monoclinic HfO2 [P21/c], Mg on Hf's site next to interstitial H, net spin 0 μB at charge +1 and 1 μB at charge 0 by DD-r2SCAN (remark: one charge is never the lowest (negative U); one vibration describes it poorly; from an extrapolated curve; such barriers missed their lab check, and real ones can be far lower) → Marcus barrier for electron capture in charge state +1 0.07 eV
YAG (Y3Al5O12) [Ia-3d], interstitial Ta by HSE06 → nearest-neighbor Ta-O distance (charge state 0) 1.92 Å
Si–O bond cleavage in the low-k organosilicate cluster model Si(OSiH3)(CH3)2–OSiH3 by OH⁻ with N(CH3)4⁺ in aqueous solution, extra explicit H2O: 3, etchant: 1 mol/L, preassociated, mechanism: associative by ωB97M-V/SMD//B3LYP-D4 (remark: this method missed its lab check; the change with temperature is unreliable) → effective activation Gibbs energy at 80 °C (maximum rise above the lowest preceding minimum, reactants included) 69.0 kJ/mol, lg(k/s⁻¹) per bond from Eyring theory at 80 °C and c(preassociated etchant) = 1 mol/L 2.7
hexagonal wurtzite Ga0.67Sc0.33N(0001) slab between the C-terminated (111) surfaces of two TiC electrodes shorted together, 8 cation planes thick, ordered alloy with zigzag chains of the rarer cation, rock-salt TiC strained to fit the film, single domain, at the interface that the polarization points away from by r2SCAN+rVV10 (remark: not checked against measurements; the electrode is strained by up to 6.3%; an electrode reconstructed; an interface reacted) → d(outermost film cations–first electrode plane) 1.63 Å, Δz_buckling (first electrode layer) 0.98 Å, σ_Bader (electrode half next to the interface) 2.83 e/nm², mean Bader charge on the outermost nitrogen atoms of the film -1.51 e, signed distance from the film's outermost cation plane to its outermost nitrogen atom (outward positive) 2.14 Å
cadmium telluride (CdTe) [F-43m], tensile axis ∥ [221], all other σij = 0 by r2SCAN → true stress at 15% tensile strain 5.27 GPa, true stress at 17.5% tensile strain 5.61 GPa, true stress at 20% tensile strain 5.70 GPa, true stress at 22.5% tensile strain 5.63 GPa, true stress at 25% tensile strain 5.38 GPa
N2O adsorbed on the (111) face of iridium with an existing adlayer of 3.1 acac/nm², 1.61 nm² cell, acac: acetylacetonate by rev-vdW-DF2 (remark: an adsorbed state may be short-lived; the layer has a lower arrangement that the search missed; the search may have missed a lower arrangement of the layer) → Bader net charge Q_ads -0.86 e, Δφ on adsorption 0.36 eV, highest-frequency harmonic mode of the adsorbate 1510 1/cm
freestanding corundum-type Ga2O3 (α phase, R-3c) nanosheet with (10-10) faces and a thickness of 10 cation layers, indexed with a = 5.0 Å, b = 5.0 Å, c = 13.4 Å, coverage of 3 HF per 67 Å² on each surface by r2SCAN+rVV10 (remark: not checked against measurements) → average cation–F bond length for surface F coordinated to 1 cation 1.81 Å, average atoms-in-molecules (AIM) charge per surface F atom bonded to 1 cation -0.75 e, mean cation–F bond length for 2-coordinate F at the surface 1.97 Å, mean QTAIM charge of surface F with 2 nearest-neighbour cations -0.76 e, mean cation–O bond length for 2-coordinate O at the surface 1.83 Å, mean QTAIM charge of surface O with 2 nearest-neighbour cations -1.23 e
ZB gallium(III) arsenide, oxygen substituting for arsenic neighboring hydrogen in an interstitial position (O_As–H_i), charge +1, spin 1/2, about Cs symmetry, nucleus: Ga with 4 As at 2.45 to 2.46 Å, 3.95 Å from the atom with the most spin by DD-PBE0 on HSE06 geometries (remark: this charge is never the stable one; the isotropic part lacks core polarization) → isotropic hyperfine parameter a(⁶⁹Ga) 87.5 MHz, axial hyperfine coupling constant b of ⁶⁹Ga (with A∥ = a + 2b) 5.40 MHz
bixbyite indium sesquioxide, indium vacancy neighboring the oxygen vacancy (V_In–V_O), In site with O coordination number 6 and average bond distance 2.19 Å, supercell moment 1 μB for charge +2, 0 μB for charge +1 by HISS (remark: one charge is never the lowest (negative U); such values missed their lab check) → vertical defect-to-conduction-band transition energy, initial charge +1 3.04 eV
gaseous Nb(iPr)F4⁺, doublet, cation of: tetrafluoro(isopropyl)niobium by ωB97X-D3(BJ) → net Hirshfeld charge on the Nb atom 1.26 e, Hirshfeld partial charge of the i-Pr group 0.34 e, Hirshfeld charge q(F) per atom -0.15 e, Hirshfeld spin population on the Nb atom 0.17, Hirshfeld spin population on the CH(CH3)2 ligand 0.77, Hirshfeld spin population per F atom 0.01
Nb substituting for one Si atom at a depth of 2.8 Å in Si/Ti-terminated C54-TiSi2(131), cell edges a₀ < b₀ < c₀ by rev-vdW-DF2 → height of the niobium atom over the uppermost atoms of the pristine surface -2.97 Å, Δr(Nb) relative to the lattice site 0.24 Å, distance from the niobium atom to its nearest silicon neighbor 2.63 Å, distance from the niobium atom to its nearest titanium neighbor 2.64 Å, q_Bader(Nb) 0.35 e, largest host-lattice atomic displacement u_max 0.23 Å
InP(110) slab, initially bare, with I surface coverage of 5.4 atoms per square nanometre, surface area of 1.47 nm² per cell by HSE06//r2SCAN+rVV10 (remark: a rebuilt layer, which a real surface needn't reach; r2SCAN+rVV10 missed its lab check on level shifts) → shift of the vacuum level from the unmodified surface, relative to the potential deep in the slab 1.11 eV
rhombohedral perovskite lanthanum aluminum oxide, magnesium substituting for aluminum neighboring the oxygen vacancy (Mg_Al–V_O), ground-state configuration in each charge state by HSE06 (remark: rough, as the host's stress is far from linear; the supercell may bias an open shell's anisotropy; not checked against measurements) → defect level E(0/-1) − Ev, hydrostatic strain with ΔV/V₀ = -1.5% 4.138 eV, defect level E(0/-1) − Ev, hydrostatic strain with ΔV/V₀ = +1.5% 4.127 eV, ε(0/-1) − E_VBM at +2% biaxial (001) strain 4.048 eV, Fermi level above EV at which the stable charge state changes between 0 and -1, for the lowest-energy defect orientation at -1% strain under uniaxial stress along [100] 4.048 eV, Fermi level above EV at which the stable charge state changes between 0 and -1, for the lowest-energy defect orientation at +1% strain under uniaxial stress along [100] 4.085 eV
amorphous phase of In-Ga-Zn-O with 3:1:1 cation stoichiometry, O atom (bonded to 1 In, 1 Ga and 1 Zn; 2.81 Å from the defect) at an O vacancy (charge 0; the missing O was bonded to 2 In and 2 Zn; nearest metals Zn at 1.5 Å, In at 1.9 Å, In at 2.3 Å, Zn at 2.3 Å and Zn at 3.5 Å) by r2SCAN (remark: not checked against measurements; a learned potential made the glass; it may ionize in a larger cell; with the core hole its sign may differ) → O 1s binding energy shift without final-state effects, relative to the O average in the defect-free film -0.01 eV, defect-induced initial-state shift in the O 1s binding energy of the same atom -0.01 eV
Mg on W's site in amorphous WSi2, mean over sites by r2SCAN (remark: not checked against measurements; a learned potential made the glass) → E_f of the substitutional defect relative to bulk Mg and bulk W 1.30 eV
[Ce(C10H12N2O8)(H2O)2]/[Ce(C10H12N2O8)(H2O)2]⁻ half-cell couple (aq), ligand, in any protonation state: ethylenediaminetetraacetate by ωB97M-V/SMD//B3LYP-D4 with no outer waters and a literature proton hydration energy (remark: this method missed its lab check; the method's mean absolute error on like measurements is 0.49 V) → standard electrode potential relative to the standard hydrogen electrode (SHE) 1.20 V